Compound, Symmetry, System, Functional, Ionisation energy [eV]
GdS2 (gadolinium disulfide), "P2_1/c, monoclinic", "(001) surface, film thickness 3.9 Å", PBEsol+SOC, 6.1